DFT results

r²SCAN+rVV10 shifted to the HSE06 gap predicts that ordered Ca3Sb0.5As1.5 (space group Cmc21) has a RI (long-wavelength limit) of 2.82, a high-frequency dielectric constant of 7.94, an optical constant n at 589 nm of 3.28, a Δn (long-wavelength limit) of 0.097, a birefringence at a wavelength of 589 nm of 0.297 and an optical absorption edge at 1 μm⁻¹ (direct transitions only) of 1.43 eV.
DFT (r2SCAN) predicts that Ga4Pd7Y3 (space group C2/m) has a resistivity × MFP, worst axis of 32.2 ×10⁻¹⁶ Ω m².
r²SCAN+U gives SrNiPdO4 (space group Imma) a volume of 13.0 Å3/atom.
r²SCAN+rVV10 shifted to the HSE06 gap predicts that UI3Cl (space group C2/m) has a principal index of refraction at λ = 589 nm with vibration direction 29° from c of 2.34, a n (λ = 589 nm, E at 18° to a) of 2.45 and a refractive index along the b axis at 589 nm of 2.51.
r²SCAN+rVV10 predicts that SrAuBi2 (space group Cmcm) has a reflectance at a wavelength of 450 nm of 51 %, a reflectance at a wavelength of 550 nm of 52 %, a reflectance at a wavelength of 633 nm of 51 % and a reflectance at a wavelength of 650 nm of 51 %.
r²SCAN shifted to the HSE06 gap predicts that α-Mg4B2S6O25 has an optical absorption edge at 1 μm⁻¹ (direct transitions only) of 9.42 eV, a calculated absorption edge offset above Eg of 1.20 eV, an optical absorption edge at 10 μm⁻¹ (direct transitions only) of 10.21 eV, a direct optical absorption coefficient α at λ = 589 nm of 0.00 per μm and a η_max of an ideal 0.5 μm thick solar cell (direct transitions only) of 0.0 %.
DFT (r2SCAN) gives V2Mg2BaO8 (space group R-3) a valence-band separation Ev1 − Ev2 of 0.00 eV.
DFT (r2SCAN) predicts that IrRuMnTi (space group F-43m) has an ε1 at 633 nm of 15 and an imaginary part of the dielectric function at 633 nm of 29.
DFT (r2SCAN) gives Al2IrCo2FeHf2 (space group P-4m2) a number of 5d electrons per iridium atom in filled states of 8.0, a band center ε_5d − EF of occupied Ir states of -3.34 eV, a number of 3p electrons per aluminum atom in filled states of 2.4 and a band center ε_3p − EF of occupied Al states of -3.38 eV.
r²SCAN+rVV10 gives In2CaTe4 (space group I-4) a minimum In–Te interatomic distance of 2.79 Å and a minimum Ca–Te interatomic distance of 3.17 Å.
DFT (r2SCAN) predicts that Mn8WZr3 (space group P1) has a number of 4d electrons per zirconium atom in filled states of 3.3, a band center ε_4d − EF of occupied Zr states of -1.86 eV, a number of 5d electrons per tungsten atom in filled states of 5.2, a band center ε_5d − EF of occupied W states of -1.76 eV, a number of 3d electrons per manganese atom in filled states of 5.7 and a band center ε_3d − EF of occupied Mn states of -2.82 eV.
r²SCAN+rVV10 gives Sr2ZnSbAs (space group Cmc21) a minimum Zn–As interatomic distance of 2.43 Å, a minimum Zn–Sb interatomic distance of 2.63 Å and a minimum Sr–As interatomic distance of 3.16 Å.